DFT results

SnCa<sub>2</sub>O<sub>4</sub> [Pbam], under biaxial strain of -1.5% in the (001) plane; DFT (r2SCAN); energy relative to the unstrained cell: 4.982 meV/atom; mean in-plane stress, positive in tension: -4.152 GPa
epsilon-Co<sub>3</sub>N, uniaxially strained by +0.75% along [0001]; hybrid DFT (HSE06) (remark: doubtful); energy relative to the unstrained cell: 0.199 meV/atom; uniaxial stress, positive in tension: 0.743 GPa
NiCo<sub>2</sub>Si<sub>3</sub>P<sub>6</sub> [C2], +2.4% biaxial (010) strain at constant perpendicular cell length; hybrid DFT (HSE06); energy relative to the unstrained cell: 14.32 meV/atom; mean in-plane stress, positive in tension: 5.649 GPa
AlInZnS<sub>4</sub> [I-4], +3% biaxial (100) strain at constant perpendicular cell length; PET-OMat-S (machine-learned potential); energy relative to the unstrained cell: 10.96 meV/atom; mean in-plane stress, positive in tension: 2.377 GPa
AlAuS<sub>2</sub> [R-3m], under biaxial strain of +1% in the (0001) plane; DFT (PBEsol); energy relative to the unstrained cell: 1.536 meV/atom; mean in-plane stress, positive in tension: 1.287 GPa
AgYSeS [P3m1], under biaxial strain of +1% in the (0001) plane; DFT (PBEsol); energy relative to the unstrained cell: 1.549 meV/atom; mean in-plane stress, positive in tension: 1.044 GPa
Al2PSb [Pmc21], +2.4% uniaxial strain along [001], other dimensions held; DFT (PBEsol); energy relative to the unstrained cell: 5.886 meV/atom; uniaxial stress, positive in tension: 3.170 GPa
rhombohedral WS<sub>2</sub>, [11-20]–[1-100] shear strain: +3.6%; GFN1-xTB (tight binding); energy relative to the unstrained cell: 5.757 meV/atom; shear stress: 3.021 GPa
graphite (C) [P63/mmc], +1% uniaxial strain along [1-100]; GFN1-xTB (tight binding); energy relative to the unstrained cell: 2.820 meV/atom; uniaxial stress, positive in tension: 10.53 GPa
NbTaO<sub>2</sub>Br<sub>4</sub>I<sub>2</sub> [Cm], uniaxially strained by +0.8% along [001]; rVV10; energy relative to the unstrained cell: 0.108 meV/atom; uniaxial stress, positive in tension: 0.163 GPa
Al<sub>2</sub>InScN<sub>4</sub> [P-4m2], under biaxial strain of +0.8% in the (001) plane; DFT (r2SCAN); energy relative to the unstrained cell: 0.876 meV/atom; mean in-plane stress, positive in tension: 1.516 GPa
Au<sub>2</sub>AsPO<sub>8</sub> [C2], ε = +3.6% along [010], all other strain components zero; DFT (PBEsol); energy relative to the unstrained cell: 1.376 meV/atom; uniaxial stress, positive in tension: 0.806 GPa
W [Pm-3n], +0.75% biaxial strain in the (001) plane; spline MEAM (force field); energy relative to the unstrained cell: 3.196 meV/atom; mean in-plane stress, positive in tension: 4.246 GPa
B2Al4P5As [P3m1], +1.5% biaxial strain in the (0001) plane; DFT (r2SCAN); energy relative to the unstrained cell: 4.939 meV/atom; mean in-plane stress, positive in tension: 2.862 GPa
2H-AlN, under biaxial strain of -3.6% in the (10-10) plane; PBEsol+D3(BJ); energy relative to the unstrained cell: 34.38 meV/atom; mean in-plane stress, positive in tension: -14.77 GPa
TiBaF<sub>6</sub> [R-3m], uniaxially strained by -1.2% along [11-20]; PET-OMat-S (machine-learned potential); energy relative to the unstrained cell: 0.422 meV/atom; uniaxial stress, positive in tension: -0.741 GPa
InKC<sub>2</sub>O<sub>6</sub> [R-3], +1.6% biaxial (0001) strain at constant perpendicular cell length; DFT (LDA); energy relative to the unstrained cell: 3.101 meV/atom; mean in-plane stress, positive in tension: 2.876 GPa
SnBe<sub>2</sub>SiAs<sub>4</sub> [I-4], under biaxial strain of +0.8% in the (110) plane; r²SCAN+rVV10; energy relative to the unstrained cell: 1.416 meV/atom; mean in-plane stress, positive in tension: 1.379 GPa
ZnMg<sub>2</sub>O<sub>3</sub> [Immm], [010]–[100] shear strain: +3.6%; DFT (LDA); energy relative to the unstrained cell: 4.818 meV/atom; shear stress: 4.709 GPa
wurtzite ZnS, [1-100]–[0001] shear strain: +2.25%; DFT (LDA); energy relative to the unstrained cell: 0.901 meV/atom; shear stress: 0.686 GPa
Sr4CdHgAs4 [Cm], +1% biaxial strain in the (001) plane, other dimensions held; PET-OMat-S (machine-learned potential); energy relative to the unstrained cell: 1.853 meV/atom; mean in-plane stress, positive in tension: 0.977 GPa
Zn<sub>2</sub>Hg<sub>3</sub>Te<sub>5</sub> [I-4m2], uniaxially strained by -1.2% along [001]; r²SCAN+D3(BJ); energy relative to the unstrained cell: 0.412 meV/atom; uniaxial stress, positive in tension: -0.337 GPa
Sr<sub>2</sub>RaSe<sub>3</sub> [P-3m1], +2% biaxial (11-20) strain at constant perpendicular cell length; PET-MAD-S 1.6 (machine-learned potential); energy relative to the unstrained cell: 7.636 meV/atom; mean in-plane stress, positive in tension: 1.727 GPa
Al<sub>3</sub>GaN<sub>4</sub> [R3m], +2% biaxial (0001) strain at constant perpendicular cell length; CHGNet 0.3.0+D3(BJ) (machine-learned potential); energy relative to the unstrained cell: 12.98 meV/atom; mean in-plane stress, positive in tension: 8.739 GPa